DFT results

formula	symmetry	system	theory	remark	result
Ca–Cr pair (neutral atoms, isolated)	-	lowest electronic state found, head-on collision, by centre-of-mass energy	scalar-relativistic PBE0	not checked against measurements	minimum interatomic separation R$_{min}$ in a collision at 1000 eV 0.4888 Å; minimum interatomic separation R$_{min}$ in a collision at 3000 eV 0.3272 Å
gas-phase reaction Ga(OMe)3 → GaH(OMe)2 + HCHO	-	-	ωB97M(2)//PBE0-D3(BJ)	not checked against measurements	one-step activation enthalpy at 298 K 173.2 kJ/mol
gas-phase dissociative ionization e⁻ + AlMeCl → AlMe + Cl⁺ + 2 e⁻	-	-	PBE0-D3(BJ)//ωB97X-D3(BJ)	not checked against measurements	reaction threshold energy from thermochemistry at 0 K 16.71 eV
wurtzite AlN containing 33.3 at.% scandium relative to total cations	-	(0001) film at -3% biaxial strain, one quasi-random Al32Sc16N48 cell, uniform polarization reversal through the layered hexagonal structure	DFT (PBEsol)	the same calculation in r2SCAN+rVV10 missed its lab check; real films switch at far lower fields	E$_{c}$,int from the path's maximum slope, forward direction 33.1 MV/cm; ideal coercive field from the steepest point of the switching energy profile, backward 33.2 MV/cm
extra Pb atom in porous organosilicate dielectric (SiCOH) with 2 CH3 : 3 Si	-	charge +2, mean over cells' lowest sites	r2SCAN meta-GGA	the glass is a bond-switching model	Bader effective charge of Pb, positive for electron loss 1.52 e; total spin moment M$_{tot}$ 0 μ_B
SiH$_{3}$N(CH$_{3}$)$_{2}$ on Mo(321)	-	-	r2SCAN+rVV10//rev-vdW-DF2	the same calculation in rev-vdW-DF2 missed its lab check; some starts fell apart, so it may be short-lived	E$_{ads}$ (negative if bound) -3.34 eV; formation energy relative to CH$_{4}$(g), NH$_{3}$(g), SiH$_{4}$(g) and H$_{2}$(g) -1.48 eV
free-standing ZrO$_{2}$ slab (parent phase: tetragonal P42/nmc, orientation: (101), cation layers: 6)	-	indexed on a 3.6 × 3.6 × 5.2 Å cell, bare, doped with 1 La for Zr and 1 interstitial H per 45 Å² cell, dopants in the outermost cation layer	r2SCAN+rVV10	not checked against measurements	dopant formation energy with H$_{2}$O and hexagonal La$_{2}$O$_{3}$ as sources and monoclinic ZrO$_{2}$ as sink -2.275 eV per La; change in vacuum-level discontinuity on dopant incorporation (surface near the dopants minus remote surface) -1.17 eV
F substituting for O in a stack of amorphous SiO$_{2}$ sandwiched between Mo(110) electrodes, with 1.8 nm⁻² of excess O	-	9.1 Å from the electrode's outer plane at interface 1, in the amorphous SiO2, at a site bonded to 2 Si, 8.9×10¹³ per cm²	r2SCAN meta-GGA	one site in one model; another charge is nearly as low	charge state at the electrode Fermi level 0.00 e; electron transfer to the electrode from the defect (QTAIM/Bader), number of electrons -0.03; Bader charge of the F atom -0.87 e; shortest bond length of the F atom, to Si 1.57 Å
bare Pt(111)	-	MoCl5 adsorbed on a full inhibitor layer of ethanol (bound by EtOH → C2H5O* + ½ H2; 4.2 per nm²), less one molecule per cell,, 1.67 nm² cell	transition-state theory on r2SCAN+rVV10	not checked against measurements; with estimated vibrations	Arrhenius activation energy E$_{a}$,des for desorption of the intact molecule, T = 400 °C 1.78 eV; log10 of the pre-exponential for desorption of the adsorbed molecule without reaction, in s⁻¹, at 400 °C 18.2; common logarithm of k$_{des}$ in s⁻¹ for the molecularly adsorbed species leaving intact at 250 °C 1.0; common logarithm of k$_{des}$ in s⁻¹ for the molecularly adsorbed species leaving intact at 400 °C 4.8; common logarithm of k$_{des}$ in s⁻¹ for the molecularly adsorbed species leaving intact at 550 °C 7.3
otherwise clean Ge(001)-2×1 at ε∥ = −3.0%	-	reaction H* + H* → H2(g) (recombinative desorption) at neighbouring atoms of two dimers in one row (Ge-H and Ge-H), 2.41 nm² cell	HSE06-D3(BJ)//r2SCAN+rVV10	not checked against measurements; a state with two lone dangling bonds may have a lower, spin-polarized form; includes a rearrangement after desorption	E$_{des}$ (product) -0.23 eV
F occupying the oxygen site in a-InGaZnO$_{4}$	-	at an O site originally bonded to Zn at 1.97 Å, In at 2.06 Å, In at 2.20 Å, In at 2.21 Å, Fermi level at the conduction band minimum, against ½F2 and ½O2	HSE06 (relaxed in HSE06)	a learned potential made the glass; not checked against measurements; one site in one model	formation energy at charge +1 -0.32 eV
L12 Al3Li(111) roughened by a half-monolayer strip of its own atoms between two straight steps	-	steps about 14.7 Å apart, 166 Å² surface cell	r2SCAN + Boltzmann transport	this method missed its lab check on pure metals	surface diffuseness 1 − p (0 = fully specular) 0.763; surface-scattering contribution to the resistivity–thickness product per surface, thick-film limit, averaged over current directions 11.04 μΩ cm nm; size-effect resistivity increase × thickness for one surface (thick film, J ∥ [10$\bar{1}$], J ∥ steps) 10.41 μΩ cm nm; (ρ − ρ$_{bulk}$)·t per surface of a thick film (current along [1$\bar{2}$1], ⊥ steps) 11.66 μΩ cm nm
thermal ALD of Ni2Si on Ni-terminated δ-Ni2Si(100) (axes b < a < c) from Ni(dmap)2, then Si2Cl6, then H2	-	doses: 10 Pa for 2 s then 100 Pa for 10 s then 100 Pa for 10 s, with 5 s purges, dmap: 1-dimethylamino-2-propoxide	a mean-field microkinetic model on rev-vdW-DF2 (worse than guessing on published processes)	this model missed its lab check; growth from the precursor alone may be false; the model has no sink for the precursor's carbon, so any that stays limits growth; some by-products' volatility is assumed; self-limited growth	net growth per cycle of nickel at a deposition temperature of 400 °C 7.8 atoms/nm²; net growth per cycle of silicon at a deposition temperature of 400 °C 3.9 atoms/nm²
Si(001)-supported HfO$_{2}$/SiO$_{2}$ containing La dopants	-	model's 3 O atoms bonded to one Hf, one La and one Si in the amorphous SiO2 on the channel's lower face in a stack	PBEsol on HSE06 geometries	atoms' shifts narrowly missed their lab check; one small model of the interface; includes this model's interface dipole	avg. initial-state O 1s CLS w.r.t. the average BE within a-SiO$_{2}$ on the upper channel face -0.56 eV; minimum initial-state ΔBE(O 1s) vs. the interior average of the amorphous SiO$_{2}$ on top of the channel -1.09 eV; highest O 1s binding-energy shift in the initial-state approximation, referenced to the average inside the amorphous SiO$_{2}$ on top of the channel -0.10 eV
SiOCH, modeled as methylated amorphous SiO$_{2}$ with 2.8 Si-CH$_{3}$ and 1.4 OH per nm²	-	dicarbonyl(cyclopentadienyl)(ethyl)ruthenium adsorbed, 1.45 nm² cell	transition-state theory on ωB97M-V//r2SCAN+rVV10	not checked against measurements; one patch of a glass that a learned potential made; the slab may have a lower form	Arrhenius activation energy E$_{a}$,des for desorption of the intact molecule, T = 250 °C 0.67 eV; common logarithm of k$_{des}$ in s⁻¹ for the molecularly adsorbed species leaving intact at 150 °C 10.4; common logarithm of k$_{des}$ in s⁻¹ for the molecularly adsorbed species leaving intact at 250 °C 12.0; common logarithm of k$_{des}$ in s⁻¹ for the molecularly adsorbed species leaving intact at 350 °C 13.0
Al segregated at the Σ9 (114)[1$\bar{1}$0] symmetric tilt grain boundary in fcc Rh	-	substituting for Rh 1.7 Å from the boundary plane, one solute atom per 1.23 nm²	r2SCAN meta-GGA	this method missed its lab check	segregation energy ΔE$_{seg}$ from a bulk Rh substitutional site (negative if bound) -0.14 eV
a-In–Ga–Zn–O with cation ratio In:Ga:Zn = 2:1:3	-	O atom (neighbours Zn at 2.00 Å (which has 4 O), In at 2.07 Å (5 O), In at 2.18 Å (6 O), In at 2.20 Å (4 O); 2.6 Å from the defect) at an O vacancy (charge +1; the missing O was bonded to 2 In and 2 Zn; nearest metals Zn at 2.0 Å, In at 2.1 Å, In at 2.4 Å, Zn at 2.8 Å and In at 3.4 Å)	LAK on r2SCAN geometries	a learned potential made the glass; it may ionize in a larger cell; this form is never the stable one in HSE06	atomic s spin population ρ$_{s}$ in the PAW sphere 0.007 electrons; p-electron spin moment of the atom within its PAW sphere 0.048 electrons
diamond cubic Si	Fd-3m	Te on Si's site next to a vacancy of Si, charge -1, spin 1/2, about Cs symmetry, nucleus: Si with 4 Si at 2.36 to 2.39 Å, 4.05 Å from the atom with the most spin, mean of 2 alike	r2SCAN on HSE06 geometries	the isotropic part lacks core polarization	A$_{iso}$(²⁹Si) -26.5 MHz; A$_{dip}$(²⁹Si) (A∥ = A$_{iso}$ + 2A_dip) -3.93 MHz
the gas-phase dissociation Ru(allyl)Cl(CO) → Ru(allyl)(CO) + Cl	-	-	B2GP-PLYP-D3(BJ)//ωB97X-D3(BJ)	not checked against measurements	0 K bond dissociation energy 4.12 eV
RuCp2 adsorbed on hydroxylated α-Al2O3(0001), with 15.3 bridging OH per nm²	-	coverage 0.73 per nm², intact	rev-vdW-DF2//r2SCAN+rVV10	not checked against measurements	adsorption energy E$_{ads}$ (negative = exothermic) -0.70 eV
4H-SiC(0001), with one H on each top Si atom, after adsorbing 6.1 H per nm²	-	removal of one surface atom as SiH4(g), 0.98 nm² cell	rev-vdW-DF2//r2SCAN+rVV10	not checked against measurements; a rebuilt layer, which a real surface needn't reach; an upper bound; on the hexagonally stacked one of this polytype's two terraces	lowest-energy removal cost among the sites examined, any ligands taken off the surface 2.53 eV
CH$_{3}$CH/CoSi$_{2}$(110) with mixed Co/Si termination	-	-	RPBE//rev-vdW-DF2	the same calculation in rev-vdW-DF2 missed its lab check	formation energy ΔE$_{f}$ with respect to gaseous CH$_{4}$ and H$_{2}$ 1.65 eV
Σ5 (001) twist grain boundary in fcc Au	-	-	DFT (PBEsol)	not checked against measurements	work of separation 1.96 J/m^2
the gas-phase dissociation SbOCl → SbO + Cl	-	-	PBE0-D3(BJ)//ωB97X-D3(BJ)	not checked against measurements	0 K bond dissociation energy 3.44 eV
a-In-Ga-O (cation ratio In:Ga = 3:1)	-	O atom (bonded to 3 In and 1 Ga; 2.95 Å from the defect) at an O vacancy (charge 0; the missing O was bonded to 2 In and 1 Ga; nearest metals Ga at 1.6 Å, In at 2.0 Å, In at 2.2 Å, Ga at 3.0 Å and In at 3.5 Å)	HSE06 on r2SCAN geometries	such values missed their lab check; a learned potential made the glass	¹⁷O QCC (C_Q) 1.17 MHz
a-In-Ga-Zn-O (In:Ga:Zn = 3:2:1) containing an H_i defect	-	mean over sites	HSE06 hybrid DFT	a learned potential made the glass; not checked against measurements; leaves out levels buried in the valence band, so may be too shallow; some of its traps are shallow in r2SCAN, and may ionise in a larger cell	filled Kohn-Sham defect level relative to the conduction band minimum (charge -1, as a hydroxyl beside two trapped electrons) -0.70 eV
vapor-phase elimination of atomic H from IrHCl3 to give IrCl3	-	-	CCSD(T)//ωB97X-D3(BJ)	not checked against measurements	0 K bond dissociation energy 2.65 eV
CH$_{3}$CO⁺ + O + 2e⁻ channel in electron ionization of gaseous OAc	-	parent molecule: the neutral radical of the acetato ligand	CCSD(T)//ωB97X-D3(BJ)	not checked against measurements	reaction threshold energy from thermochemistry at 0 K 11.24 eV
a-In-Zn-O (cation ratio In:Zn = 1:1)	-	In atom (bonded to 5 O; to 6 O without the defect; 2.47 Å from the defect) at an O vacancy (charge +2; the missing O was bonded to 2 In and 2 Zn; nearest metals Zn at 2.3 Å, In at 2.5 Å, In at 2.7 Å, Zn at 3.1 Å and Zn at 3.2 Å)	LAK on r2SCAN geometries	such values missed their lab check, which had only other elements; a learned potential made the glass	C_Q (e²qQ/h) of ¹¹⁵In -220 MHz
gaseous Ge(SH)4	-	-	PBE0-D3(BJ)	-	molecular dipole moment 0.01 D; HOMO level -7.46 eV; theoretical energy difference between the LUMO and the HOMO 5.75 eV; zero-point vibrational correction 100.4 kJ/mol; standard molar entropy at 298 K 414 J/(mol K); harmonic wavenumber of the strongest infrared band 414 1/cm
clean (0001) surface of ruthenium	-	reaction HfCp(NMe2)3 → Hf(C5H5)(NMe2)2* + NMe2* (HfCp(NMe2)3 = (cyclopentadienyl)tris(dimethylamido)hafnium) at a full inhibitor layer of N,N-dimethylaniline (bound by PhNMe2 → C8H10N* + ½ H2; 1.9 per nm²), 1.57 nm² cell	optB88-vdW//r2SCAN+rVV10	not checked against measurements; from a constrained structure, not a true saddle; the inhibitors move aside, over an unknown barrier	ΔE‡ relative to the separated reactants 2.28 eV; E$_{a}$ from the adsorbed state 3.23 eV; ΔE‡ shift of the TS level by the inhibitor (inhibited − uninhibited, best site on each) 3.99 eV
Σ9 (114)[1-10] symmetric tilt grain boundary in CsCl-type RuAl	-	-	r2SCAN meta-GGA	not checked against measurements	work of separation 3.77 J/m^2